Relaxed structures from a DFT study of Ru on Se's site in free-standing monolayer 2H-MoSe2

They can include metastable forms and reference structures, such as a clean host or a free molecule. Learned potentials proposed many of the starting structures, and made any amorphous part.

A slab (Mo36RuSe71, charge +2, net moment 2 μB), relaxed in HSE06:
108
Lattice="19.6876 0 0 -9.8438 17.05 0 0 0 19" pbc="T T F"
Se 0 1.892 7.713
Se 3.291 1.9 7.798
Se 16.399 1.9 7.799
Se -1.651 4.743 7.802
Se 1.651 4.745 7.799
Se -0.001 7.588 7.844
Se -8.197 16.09 7.795
Se -4.913 16.095 7.848
Se 4.912 16.096 7.849
Se 8.197 16.091 7.794
Se 6.564 1.904 7.866
Se 9.844 1.898 7.877
Se 13.125 1.905 7.866
Se 4.925 4.735 7.86
Se 8.203 4.74 7.878
Se 11.486 4.739 7.878
Se 14.762 4.735 7.862
Se -3.286 7.573 7.865
Se 3.287 7.575 7.864
Se 6.568 7.577 7.878
Se 9.844 7.574 7.882
Se 13.121 7.578 7.879
Se -4.928 10.413 7.875
Se -1.646 10.421 7.866
Se 1.647 10.421 7.865
Se 4.927 10.414 7.874
Se 8.203 10.417 7.877
Se 11.486 10.417 7.877
Se -6.571 13.257 7.862
Se -3.28 13.258 7.867
Se 0 13.259 7.868
Se 3.28 13.259 7.866
Se 6.571 13.257 7.861
Se 9.844 13.254 7.861
Se -1.639 16.108 7.865
Se 1.64 16.107 7.865
Mo 0 0.044 9.398
Mo -1.592 2.813 9.407
Mo 1.594 2.815 9.404
Mo 3.261 0.016 9.462
Mo 6.555 0.005 9.511
Mo 13.132 0.006 9.511
Mo 16.427 0.016 9.463
Mo 4.896 2.839 9.502
Mo 8.2 2.847 9.528
Mo 11.489 2.845 9.528
Mo 14.793 2.838 9.504
Mo 0.001 5.661 9.463
Mo 3.273 5.665 9.502
Mo 6.555 5.68 9.527
Mo 9.845 5.68 9.534
Mo 13.132 5.68 9.528
Mo 16.415 5.664 9.504
Mo -1.637 8.516 9.51
Mo 1.637 8.517 9.509
Mo 4.921 8.517 9.526
Mo 8.206 8.527 9.533
Mo 11.482 8.525 9.534
Mo 14.769 8.516 9.527
Mo -6.564 11.374 9.527
Mo -3.287 11.365 9.522
Mo 0.001 11.36 9.518
Mo 3.286 11.367 9.521
Mo 6.564 11.373 9.526
Mo 9.844 11.367 9.526
Mo -8.214 14.23 9.501
Mo -4.932 14.208 9.51
Mo -1.641 14.214 9.518
Mo 1.641 14.213 9.518
Mo 4.932 14.207 9.51
Mo 8.214 14.231 9.5
Mo 0.001 17.048 9.523
Se 3.194 1.885 11.123
Se 16.495 1.884 11.125
Se -1.59 4.669 11.12
Se 1.591 4.67 11.119
Se 0 7.546 11.144
Se -4.95 16.116 11.141
Se 4.95 16.116 11.14
Se -8.236 16.183 11.12
Se 8.236 16.182 11.119
Se 6.538 1.896 11.164
Se 9.844 1.892 11.177
Se 13.15 1.897 11.165
Se 4.904 4.724 11.166
Se 8.196 4.735 11.184
Se 11.492 4.734 11.185
Se 14.784 4.723 11.167
Se -3.266 7.556 11.166
Se 3.268 7.556 11.164
Se 6.56 7.575 11.182
Se 9.843 7.575 11.188
Se 13.129 7.575 11.183
Se -4.923 10.417 11.177
Se -1.642 10.411 11.168
Se 1.643 10.41 11.168
Se 4.922 10.417 11.176
Se 8.202 10.427 11.182
Se 11.486 10.426 11.183
Se -6.578 13.284 11.166
Se -3.287 13.267 11.167
Se 0 13.259 11.168
Se 3.287 13.268 11.167
Se 6.579 13.283 11.165
Se 9.843 13.279 11.161
Se -1.651 16.108 11.17
Se 1.651 16.107 11.17
Ru 0.009 1.873 11.287

A slab (Mo36RuSe71, charge -1, net moment 1 μB), relaxed in r2SCAN+rVV10:
108
Lattice="19.822 0 0 -9.911 17.1663 0 0 0 19" pbc="T T F"
Se 1.669 4.921 7.714
Se 8.136 16.122 7.715
Se 0.052 1.877 7.817
Se 3.314 7.694 7.847
Se 6.557 13.31 7.847
Se 3.341 1.889 7.89
Se 6.613 1.908 7.943
Se 9.922 1.908 7.944
Se 13.236 1.911 7.924
Se 16.565 1.909 7.882
Se -1.63 4.728 7.882
Se 14.901 4.748 7.935
Se 4.978 4.765 7.884
Se 8.286 4.757 7.92
Se 11.594 4.756 7.938
Se -3.296 7.609 7.924
Se 6.624 7.629 7.883
Se 9.939 7.612 7.917
Se 13.24 7.608 7.937
Se -0.019 7.67 7.876
Se -4.951 10.48 7.943
Se -1.674 10.509 7.92
Se 1.625 10.523 7.883
Se 4.94 10.499 7.869
Se 8.267 10.475 7.882
Se 11.586 10.472 7.92
Se -6.604 13.345 7.942
Se 9.924 13.332 7.884
Se -0.034 13.371 7.924
Se 3.263 13.359 7.883
Se -8.225 16.188 7.889
Se 1.625 16.223 7.92
Se 4.911 16.209 7.876
Se -3.325 13.365 7.953
Se -4.974 16.223 7.973
Se -1.674 16.225 7.953
Mo 1.722 3.07 9.406
Mo 9.767 17 9.406
Mo -1.546 2.799 9.514
Mo 0.033 5.736 9.496
Mo 6.619 5.732 9.547
Mo 3.307 5.788 9.484
Mo 1.653 8.611 9.524
Mo 4.96 8.602 9.526
Mo 8.268 8.578 9.549
Mo 6.593 11.431 9.526
Mo 9.908 11.428 9.546
Mo 3.289 11.453 9.537
Mo 4.932 14.29 9.524
Mo 8.204 14.269 9.484
Mo 6.612 17.13 9.496
Mo 3.298 0.001 9.639
Mo 6.595 0.011 9.618
Mo 9.905 0.003 9.598
Mo 14.919 2.831 9.572
Mo 4.944 2.877 9.565
Mo 8.266 2.865 9.594
Mo 11.589 2.854 9.595
Mo -3.252 5.691 9.572
Mo 9.931 5.714 9.582
Mo 13.248 5.703 9.595
Mo -4.937 8.564 9.594
Mo -1.653 8.592 9.565
Mo 11.579 8.569 9.582
Mo -3.309 11.448 9.598
Mo 13.214 11.435 9.593
Mo -0.012 11.456 9.568
Mo -4.971 14.309 9.618
Mo -1.668 14.314 9.604
Mo 1.636 14.31 9.568
Mo 11.544 14.305 9.564
Mo 3.295 17.163 9.565
Ru 0.699 1.507 10.774
Se 6.587 1.94 11.249
Se 13.263 1.891 11.236
Se 16.657 1.855 11.185
Se -1.538 4.675 11.184
Se 14.927 4.733 11.236
Se 1.669 4.835 11.158
Se 4.933 4.814 11.178
Se 8.256 4.784 11.23
Se 11.585 4.761 11.248
Se -3.266 7.596 11.235
Se 0.017 7.625 11.18
Se 6.603 7.641 11.196
Se 9.911 7.629 11.226
Se 13.232 7.613 11.248
Se 3.307 7.656 11.176
Se -1.645 10.487 11.236
Se 1.653 10.495 11.203
Se 4.948 10.495 11.189
Se 8.247 10.488 11.196
Se 11.547 10.484 11.23
Se 3.301 13.349 11.203
Se 6.586 13.335 11.176
Se 9.86 13.347 11.178
Se -6.646 13.352 11.248
Se -0.001 13.352 11.238
Se 1.658 16.209 11.236
Se 4.968 16.2 11.18
Se 8.211 16.164 11.158
Se 9.923 1.913 11.251
Se 3.251 1.963 11.281
Se -4.954 10.477 11.251
Se -3.314 13.35 11.265
Se -8.336 16.228 11.28
Se -4.962 16.216 11.286
Se -1.656 16.222 11.265

A slab (Mo36RuSe71, charge -1, net moment 1 μB), relaxed in r2SCAN+rVV10:
108
Lattice="19.822 0 0 -9.911 17.1663 0 0 0 19" pbc="T T F"
Se 0 1.919 7.782
Se 3.349 1.898 7.797
Se 16.474 1.899 7.799
Se -1.665 4.782 7.821
Se 1.665 4.783 7.82
Se -8.249 16.208 7.834
Se 8.249 16.208 7.834
Se 6.626 1.903 7.874
Se 9.911 1.903 7.89
Se 13.197 1.904 7.874
Se 4.965 4.776 7.876
Se 8.264 4.772 7.893
Se 11.559 4.772 7.894
Se 14.858 4.776 7.876
Se -3.307 7.637 7.889
Se 0 7.623 7.89
Se 3.307 7.637 7.889
Se 6.61 7.639 7.901
Se 9.911 7.639 7.906
Se 13.213 7.639 7.901
Se -4.956 10.493 7.906
Se -1.651 10.485 7.901
Se 1.651 10.485 7.901
Se 4.956 10.492 7.906
Se 8.26 10.499 7.907
Se 11.562 10.499 7.907
Se -3.299 13.342 7.896
Se 0 13.34 7.899
Se 3.299 13.342 7.896
Se -6.606 13.351 7.892
Se 6.606 13.351 7.892
Se 9.911 13.36 7.891
Se -4.934 16.199 7.866
Se -1.644 16.202 7.887
Se 1.644 16.202 7.887
Se 4.935 16.199 7.867
Mo 1.697 2.843 9.433
Mo 18.128 2.843 9.436
Mo 3.319 0.01 9.498
Mo 16.503 0.01 9.498
Mo 0 0.052 9.465
Mo 4.961 2.854 9.513
Mo 8.261 2.859 9.544
Mo 11.562 2.859 9.544
Mo 14.862 2.854 9.513
Mo -3.3 5.716 9.524
Mo 0 5.687 9.511
Mo 3.3 5.715 9.523
Mo 6.609 5.723 9.546
Mo 13.213 5.723 9.547
Mo -8.257 14.327 9.532
Mo -4.952 14.306 9.543
Mo 4.952 14.306 9.543
Mo 8.257 14.327 9.532
Mo -3.296 17.163 9.534
Mo 0 17.161 9.546
Mo 3.297 17.163 9.534
Mo 9.911 5.724 9.555
Mo -4.952 8.582 9.558
Mo -1.652 8.572 9.551
Mo 1.653 8.572 9.551
Mo 4.953 8.581 9.558
Mo 8.259 8.59 9.563
Mo 11.564 8.59 9.563
Mo -3.3 11.441 9.56
Mo 0 11.435 9.559
Mo 3.301 11.44 9.56
Mo -6.606 11.454 9.561
Mo 6.607 11.453 9.561
Mo 9.911 11.459 9.56
Mo -1.65 14.3 9.552
Mo 1.65 14.3 9.552
Ru 0.002 1.92 11.111
Se 3.259 1.905 11.155
Se 6.594 1.906 11.189
Se 9.911 1.904 11.202
Se 13.228 1.906 11.189
Se 16.563 1.905 11.156
Se -1.63 4.679 11.156
Se 1.63 4.678 11.155
Se 4.945 4.754 11.182
Se 8.255 4.764 11.205
Se 11.567 4.764 11.205
Se 14.877 4.754 11.183
Se -3.295 7.603 11.204
Se 0 7.584 11.189
Se 3.296 7.602 11.203
Se 6.604 7.625 11.212
Se 9.911 7.631 11.216
Se 13.218 7.625 11.212
Se -4.954 10.491 11.216
Se -1.65 10.476 11.214
Se 1.65 10.476 11.214
Se 4.955 10.491 11.216
Se 8.26 10.503 11.218
Se 11.562 10.504 11.218
Se 0 13.348 11.211
Se -6.616 13.38 11.203
Se -3.306 13.355 11.209
Se 3.307 13.354 11.209
Se 6.617 13.38 11.203
Se 9.911 13.39 11.198
Se -4.964 16.226 11.181
Se -1.655 16.213 11.202
Se 1.655 16.213 11.202
Se 4.964 16.226 11.182
Se -8.283 16.303 11.155
Se 8.283 16.303 11.155

A slab (Mo36RuSe71, charge -1, net moment 3 μB), relaxed in r2SCAN+rVV10:
108
Lattice="19.822 0 0 -9.911 17.1663 0 0 0 19" pbc="T T F"
Se 0 1.922 7.743
Se 3.348 1.898 7.798
Se 16.474 1.898 7.798
Se -1.658 4.791 7.822
Se 1.658 4.791 7.821
Se -8.244 16.206 7.824
Se 8.243 16.205 7.82
Se 6.622 1.908 7.885
Se 9.911 1.909 7.903
Se 13.2 1.907 7.886
Se 4.965 4.772 7.883
Se 8.264 4.772 7.908
Se 11.559 4.772 7.908
Se 14.858 4.771 7.884
Se -3.311 7.633 7.893
Se 0 7.646 7.873
Se 3.311 7.633 7.891
Se 6.612 7.635 7.911
Se 9.911 7.636 7.919
Se 13.211 7.634 7.912
Se -4.959 10.491 7.91
Se -1.655 10.492 7.899
Se 1.654 10.492 7.899
Se 4.959 10.491 7.909
Se 8.262 10.496 7.914
Se 11.561 10.496 7.914
Se -3.299 13.344 7.896
Se -0.001 13.346 7.899
Se 3.298 13.343 7.895
Se -6.607 13.35 7.894
Se 6.607 13.35 7.893
Se 9.911 13.358 7.89
Se -4.928 16.198 7.864
Se -1.643 16.207 7.893
Se 1.642 16.207 7.893
Se 4.926 16.197 7.862
Mo -0.005 0.059 9.428
Mo 1.671 2.828 9.402
Mo 18.154 2.825 9.403
Mo 3.317 0.009 9.489
Mo 16.504 0.006 9.488
Mo 4.946 2.848 9.518
Mo 14.876 2.847 9.518
Mo -3.295 5.707 9.525
Mo 0 5.716 9.496
Mo 3.295 5.707 9.523
Mo -1.649 8.578 9.545
Mo 1.649 8.578 9.545
Mo -8.262 14.332 9.529
Mo -4.951 14.309 9.543
Mo 4.95 14.308 9.541
Mo 8.261 14.332 9.528
Mo -3.3 17.164 9.539
Mo 3.299 17.164 9.538
Mo 8.258 2.859 9.559
Mo 11.565 2.859 9.559
Mo 6.606 5.72 9.557
Mo 9.911 5.724 9.57
Mo 13.217 5.72 9.558
Mo -4.953 8.58 9.564
Mo 4.953 8.58 9.562
Mo 8.259 8.59 9.573
Mo 11.563 8.59 9.574
Mo -3.303 11.444 9.56
Mo 0 11.44 9.557
Mo 3.302 11.444 9.559
Mo -6.609 11.455 9.564
Mo 6.608 11.454 9.564
Mo 9.911 11.462 9.564
Mo -1.651 14.302 9.554
Mo 1.651 14.302 9.553
Mo 0 17.164 9.555
Se -1.607 4.673 11.13
Se 1.608 4.672 11.131
Se -8.291 16.32 11.14
Se 8.288 16.322 11.143
Se 3.22 1.895 11.154
Se 6.583 1.904 11.197
Se 9.911 1.903 11.214
Se 13.24 1.902 11.198
Se 16.604 1.89 11.155
Se 4.934 4.748 11.187
Se 14.889 4.746 11.188
Se 8.252 4.764 11.219
Se 11.57 4.764 11.219
Se -3.288 7.602 11.201
Se 0.001 7.597 11.184
Se 3.288 7.601 11.2
Se 6.6 7.625 11.221
Se 9.911 7.633 11.228
Se 13.222 7.624 11.222
Se -4.954 10.493 11.219
Se -1.651 10.479 11.211
Se 1.651 10.479 11.21
Se 4.954 10.492 11.218
Se 8.26 10.507 11.223
Se 11.562 10.507 11.224
Se 0 13.349 11.211
Se -6.619 13.386 11.201
Se -3.308 13.356 11.21
Se 3.307 13.356 11.209
Se 6.618 13.386 11.2
Se 9.91 13.397 11.198
Se -4.97 16.225 11.179
Se -1.658 16.214 11.207
Se 1.657 16.213 11.206
Se 4.969 16.224 11.178
Ru -0.012 1.872 11.257

A slab (Mo36RuSe71, charge -1, net moment 5 μB), relaxed in r2SCAN+rVV10:
108
Lattice="19.822 0 0 -9.911 17.1663 0 0 0 19" pbc="T T F"
Se 0.002 1.907 7.774
Se 3.343 1.886 7.823
Se 16.481 1.885 7.822
Se -1.651 4.812 7.822
Se 1.654 4.812 7.823
Se -8.221 16.19 7.823
Se 8.222 16.19 7.823
Se 6.619 1.906 7.894
Se 9.912 1.908 7.909
Se 13.204 1.906 7.893
Se 4.959 4.77 7.892
Se 8.262 4.769 7.91
Se 11.562 4.768 7.91
Se 14.865 4.77 7.891
Se -3.307 7.64 7.892
Se 3.31 7.639 7.894
Se 6.609 7.63 7.911
Se 9.912 7.629 7.916
Se 13.214 7.631 7.909
Se 0.001 7.661 7.878
Se -4.955 10.49 7.908
Se -1.652 10.5 7.899
Se 1.654 10.5 7.9
Se 4.957 10.49 7.909
Se 8.259 10.489 7.91
Se 11.564 10.489 7.91
Se -6.6 13.343 7.893
Se -3.295 13.346 7.899
Se 3.297 13.346 7.9
Se 6.602 13.342 7.894
Se 9.912 13.349 7.891
Se 0.001 13.352 7.903
Se -4.927 16.197 7.878
Se -1.642 16.209 7.9
Se 1.644 16.209 7.9
Se 4.929 16.196 7.878
Mo 1.671 2.871 9.42
Mo 18.154 2.871 9.418
Mo 9.911 17.146 9.419
Mo 4.947 2.848 9.53
Mo 14.877 2.848 9.529
Mo -3.287 5.72 9.529
Mo 0.001 5.733 9.504
Mo 3.288 5.72 9.53
Mo -1.65 8.59 9.547
Mo 1.652 8.59 9.548
Mo -8.252 14.32 9.529
Mo -4.948 14.302 9.547
Mo 4.95 14.302 9.548
Mo 8.254 14.32 9.53
Mo -6.597 17.161 9.505
Mo -3.297 17.162 9.548
Mo 3.299 17.162 9.548
Mo 6.598 17.16 9.504
Mo 8.257 2.859 9.563
Mo 11.567 2.859 9.563
Mo 6.603 5.719 9.559
Mo 9.912 5.72 9.57
Mo 13.221 5.719 9.558
Mo -4.952 8.581 9.562
Mo 4.953 8.581 9.564
Mo 8.259 8.584 9.57
Mo 11.565 8.584 9.569
Mo -6.606 11.448 9.562
Mo -3.3 11.445 9.561
Mo 0.001 11.446 9.559
Mo 3.302 11.445 9.562
Mo 6.608 11.447 9.563
Mo 9.912 11.45 9.559
Mo -1.649 14.304 9.559
Mo 1.651 14.304 9.56
Mo 0.001 17.163 9.562
Ru 0 1.908 11.225
Se 3.231 1.895 11.16
Se 6.587 1.903 11.206
Se 9.912 1.906 11.219
Se 13.238 1.903 11.205
Se 16.593 1.895 11.159
Se -1.604 4.71 11.159
Se 1.605 4.711 11.16
Se 4.93 4.753 11.191
Se 8.252 4.765 11.221
Se 11.573 4.765 11.22
Se 14.894 4.753 11.189
Se -3.288 7.612 11.204
Se 0.001 7.618 11.187
Se 3.29 7.613 11.206
Se 6.601 7.624 11.221
Se 9.912 7.629 11.226
Se 13.223 7.624 11.22
Se -4.953 10.491 11.218
Se -1.65 10.487 11.214
Se 1.651 10.487 11.215
Se 4.955 10.491 11.219
Se 8.262 10.499 11.221
Se 11.563 10.499 11.22
Se -6.614 13.372 11.205
Se -3.305 13.354 11.214
Se 0.001 13.351 11.217
Se 3.307 13.354 11.215
Se 6.616 13.373 11.205
Se 9.912 13.382 11.19
Se -4.965 16.218 11.187
Se -1.655 16.213 11.215
Se 1.656 16.213 11.215
Se 4.966 16.218 11.187
Se -8.285 16.282 11.159
Se 8.286 16.282 11.16

A slab (Mo36RuSe71, charge -1, net moment 1 μB), relaxed in HSE06:
108
Lattice="19.6876 0 0 -9.8438 17.05 0 0 0 19" pbc="T T F"
Se 1.658 4.888 7.727
Se 8.081 16.012 7.728
Se 0.058 1.861 7.847
Se 3.317 1.88 7.897
Se 6.569 1.895 7.943
Se 9.855 1.896 7.944
Se 13.147 1.899 7.927
Se 16.455 1.897 7.89
Se -1.619 4.693 7.89
Se 4.944 4.735 7.89
Se 8.23 4.726 7.921
Se 11.515 4.725 7.938
Se 14.8 4.716 7.939
Se -3.274 7.557 7.927
Se -0.019 7.618 7.882
Se 3.291 7.643 7.853
Se 6.579 7.579 7.886
Se 9.871 7.562 7.918
Se 13.15 7.557 7.938
Se -4.918 10.409 7.944
Se -1.662 10.437 7.921
Se 4.906 10.429 7.873
Se 8.21 10.404 7.886
Se 11.506 10.401 7.921
Se 1.614 10.451 7.886
Se 6.511 13.221 7.853
Se 9.856 13.242 7.889
Se -6.56 13.255 7.942
Se -0.033 13.28 7.925
Se 3.241 13.268 7.886
Se -8.172 16.078 7.896
Se 1.615 16.113 7.922
Se 4.878 16.099 7.882
Se -3.303 13.274 7.953
Se -4.941 16.114 7.971
Se -1.663 16.115 7.953
Mo 1.712 3.056 9.415
Mo 9.696 16.881 9.414
Mo -1.54 2.784 9.518
Mo 0.032 5.7 9.498
Mo 6.575 5.694 9.542
Mo 3.286 5.752 9.485
Mo 4.926 8.545 9.523
Mo 8.211 8.52 9.544
Mo 1.642 8.554 9.522
Mo 9.84 11.35 9.542
Mo 3.267 11.375 9.534
Mo 6.548 11.353 9.523
Mo 4.897 14.192 9.522
Mo 8.146 14.17 9.485
Mo 6.564 17.014 9.498
Mo 3.279 0.001 9.632
Mo 6.551 0.011 9.611
Mo 9.838 0.003 9.591
Mo 8.21 2.847 9.587
Mo 11.509 2.836 9.588
Mo 14.816 2.814 9.57
Mo 4.915 2.86 9.56
Mo -3.232 5.654 9.57
Mo 9.863 5.676 9.576
Mo 13.156 5.665 9.589
Mo -4.905 8.506 9.588
Mo -1.643 8.535 9.561
Mo 11.5 8.511 9.576
Mo -3.287 11.37 9.591
Mo -0.013 11.379 9.563
Mo 13.124 11.358 9.586
Mo -4.937 14.212 9.61
Mo -1.657 14.218 9.596
Mo 1.624 14.213 9.563
Mo 11.466 14.204 9.56
Mo 3.272 17.047 9.561
Ru 0.69 1.498 10.793
Se 16.538 1.843 11.178
Se 6.546 1.927 11.235
Se 9.856 1.9 11.237
Se 13.17 1.879 11.224
Se -1.53 4.649 11.178
Se 11.506 4.73 11.235
Se 14.822 4.704 11.225
Se 1.659 4.813 11.156
Se 4.902 4.784 11.168
Se 8.201 4.752 11.217
Se -3.246 7.547 11.224
Se 0.016 7.577 11.171
Se 3.285 7.608 11.167
Se 6.558 7.59 11.185
Se 9.844 7.577 11.213
Se 13.141 7.563 11.234
Se -4.921 10.406 11.236
Se -1.635 10.417 11.223
Se 1.64 10.425 11.193
Se 4.914 10.424 11.179
Se 8.19 10.417 11.185
Se 11.469 10.413 11.217
Se 6.539 13.243 11.167
Se -6.599 13.259 11.235
Se -3.291 13.26 11.25
Se -0.002 13.263 11.225
Se 3.277 13.259 11.193
Se 9.793 13.254 11.168
Se 8.147 16.048 11.156
Se -1.644 16.112 11.25
Se 1.645 16.099 11.223
Se 4.931 16.09 11.171
Se 3.233 1.957 11.264
Se -8.282 16.111 11.262
Se -4.927 16.105 11.273

A slab (Mo36RuSe71, charge -1, net moment 1 μB), relaxed in HSE06:
108
Lattice="19.6876 0 0 -9.8438 17.05 0 0 0 19" pbc="T T F"
Se 0 1.902 7.798
Se 3.319 1.888 7.805
Se 16.369 1.887 7.805
Se -1.651 4.753 7.82
Se 1.653 4.753 7.82
Se -8.194 16.095 7.831
Se 8.194 16.094 7.831
Se 6.576 1.893 7.88
Se 9.844 1.893 7.895
Se 13.112 1.893 7.88
Se 4.929 4.742 7.879
Se 8.207 4.739 7.897
Se 11.482 4.739 7.897
Se 14.759 4.742 7.879
Se -3.284 7.586 7.887
Se 0 7.579 7.884
Se 3.285 7.586 7.887
Se 6.565 7.584 7.901
Se 9.844 7.583 7.907
Se 13.124 7.584 7.901
Se -4.922 10.422 7.904
Se -1.64 10.419 7.898
Se 1.641 10.419 7.898
Se 4.923 10.421 7.904
Se 8.204 10.425 7.905
Se 11.485 10.425 7.905
Se -6.562 13.259 7.89
Se -3.277 13.255 7.895
Se 0 13.255 7.899
Se 3.277 13.255 7.895
Se 6.562 13.259 7.89
Se 9.844 13.265 7.888
Se -4.904 16.093 7.87
Se -1.634 16.096 7.89
Se 1.634 16.096 7.89
Se 4.905 16.093 7.869
Mo 1.673 2.829 9.426
Mo 18.015 2.83 9.425
Mo 0 0.035 9.451
Mo 3.287 0.01 9.49
Mo 6.567 -0.001 9.53
Mo 13.121 -0.001 9.53
Mo 16.401 0.01 9.49
Mo 4.92 2.835 9.511
Mo 8.203 2.84 9.542
Mo 11.486 2.84 9.542
Mo 14.768 2.835 9.511
Mo -3.274 5.678 9.516
Mo 0.001 5.656 9.498
Mo 3.276 5.678 9.515
Mo 6.563 5.684 9.541
Mo 13.126 5.684 9.541
Mo -4.918 8.524 9.549
Mo -1.641 8.519 9.539
Mo 1.642 8.519 9.539
Mo 4.919 8.524 9.549
Mo 0 11.362 9.549
Mo 3.279 11.365 9.55
Mo 9.844 11.377 9.55
Mo -8.203 14.226 9.523
Mo -4.92 14.21 9.536
Mo -1.64 14.206 9.546
Mo 1.64 14.206 9.545
Mo 4.921 14.21 9.535
Mo 8.203 14.225 9.523
Mo 0 17.046 9.543
Mo 9.844 5.684 9.55
Mo 8.203 8.53 9.555
Mo 11.486 8.53 9.555
Mo -6.562 11.374 9.551
Mo -3.279 11.366 9.55
Mo 6.563 11.374 9.551
Se 3.22 1.892 11.139
Se 16.469 1.892 11.139
Se -1.613 4.652 11.136
Se 1.615 4.653 11.136
Se -8.231 16.187 11.139
Se 8.231 16.186 11.139
Ru 0.002 1.872 11.196
Se 6.544 1.894 11.178
Se 9.844 1.892 11.192
Se 13.144 1.894 11.178
Se 4.907 4.724 11.17
Se 8.198 4.733 11.194
Se 11.49 4.733 11.194
Se 14.782 4.723 11.17
Se 0 7.538 11.17
Se -3.271 7.554 11.186
Se 3.272 7.554 11.186
Se 6.558 7.574 11.198
Se 9.844 7.579 11.202
Se 13.13 7.574 11.198
Se -4.92 10.421 11.199
Se -1.639 10.408 11.196
Se 1.639 10.408 11.196
Se 4.921 10.42 11.199
Se 8.204 10.43 11.201
Se 11.484 10.43 11.202
Se -6.572 13.287 11.187
Se -3.285 13.266 11.194
Se 0 13.259 11.196
Se 3.286 13.265 11.194
Se 6.573 13.286 11.187
Se 9.844 13.293 11.182
Se -4.937 16.118 11.166
Se -1.645 16.105 11.19
Se 1.646 16.105 11.19
Se 4.937 16.117 11.166

A slab (Mo36RuSe71, charge -1, net moment 3 μB), relaxed in HSE06:
108
Lattice="19.6876 0 0 -9.8438 17.05 0 0 0 19" pbc="T T F"
Se 0 1.911 7.726
Se 3.327 1.882 7.765
Se 6.576 1.893 7.849
Se 13.112 1.894 7.85
Se 16.362 1.883 7.767
Se 4.93 4.738 7.847
Se 14.757 4.738 7.846
Se -1.648 4.757 7.789
Se 1.647 4.755 7.788
Se 0 7.59 7.836
Se -8.196 16.1 7.798
Se -4.9 16.089 7.832
Se 4.9 16.089 7.832
Se 8.197 16.101 7.798
Se 9.844 1.894 7.865
Se 8.207 4.737 7.868
Se 11.48 4.737 7.868
Se -3.289 7.582 7.851
Se 3.288 7.581 7.852
Se 6.566 7.581 7.871
Se 9.843 7.582 7.877
Se 13.121 7.581 7.87
Se -4.926 10.42 7.869
Se -1.643 10.421 7.858
Se 1.643 10.421 7.859
Se 4.927 10.42 7.87
Se 8.205 10.424 7.875
Se 11.482 10.424 7.874
Se -6.565 13.261 7.857
Se -3.277 13.254 7.857
Se 0 13.256 7.86
Se 3.278 13.254 7.858
Se 6.567 13.262 7.859
Se 9.843 13.268 7.858
Se -1.633 16.097 7.855
Se 1.633 16.097 7.855
Mo 0 0.064 9.404
Mo 1.668 2.803 9.367
Mo 18.022 2.804 9.368
Mo 3.29 0.008 9.452
Mo 16.396 0.008 9.452
Mo 4.913 2.829 9.478
Mo 8.202 2.839 9.513
Mo 11.486 2.839 9.513
Mo 14.774 2.83 9.478
Mo -3.277 5.673 9.478
Mo -0.001 5.675 9.453
Mo 3.275 5.671 9.479
Mo 6.561 5.68 9.511
Mo 9.843 5.683 9.522
Mo 13.126 5.68 9.511
Mo -4.92 8.523 9.515
Mo -1.639 8.52 9.498
Mo 1.639 8.52 9.498
Mo 4.919 8.522 9.516
Mo 8.202 8.529 9.525
Mo 11.485 8.529 9.525
Mo -6.564 11.375 9.518
Mo -3.28 11.365 9.512
Mo 0 11.362 9.509
Mo 3.28 11.365 9.513
Mo 6.564 11.376 9.519
Mo 9.844 11.38 9.52
Mo -8.207 14.232 9.491
Mo -4.919 14.209 9.499
Mo -1.64 14.205 9.508
Mo 1.64 14.205 9.508
Mo 4.919 14.21 9.5
Mo 8.208 14.234 9.493
Mo -3.277 17.047 9.495
Mo 0 17.046 9.51
Mo 3.278 17.047 9.496
Se 3.208 1.878 11.115
Se 6.54 1.89 11.147
Se 13.148 1.89 11.147
Se 16.482 1.879 11.114
Se -1.604 4.647 11.081
Se 1.602 4.644 11.082
Se 4.901 4.717 11.137
Se 14.786 4.718 11.137
Se 0 7.546 11.13
Se -3.267 7.553 11.147
Se 3.267 7.551 11.148
Se -4.936 16.114 11.129
Se 4.936 16.114 11.13
Se -8.23 16.199 11.099
Se 8.231 16.205 11.101
Se 9.844 1.889 11.161
Se 8.196 4.731 11.165
Se 11.491 4.731 11.165
Se 6.555 7.572 11.166
Se 9.844 7.579 11.173
Se 13.132 7.572 11.166
Se -4.92 10.42 11.164
Se -1.639 10.408 11.156
Se 1.639 10.408 11.157
Se 4.92 10.42 11.164
Se 8.203 10.432 11.171
Se 11.485 10.432 11.17
Se -6.572 13.29 11.152
Se -3.284 13.264 11.157
Se 0 13.258 11.158
Se 3.285 13.264 11.157
Se 6.573 13.291 11.153
Se 9.844 13.298 11.152
Se -1.645 16.102 11.155
Se 1.646 16.102 11.155
Ru -0.004 1.875 11.274
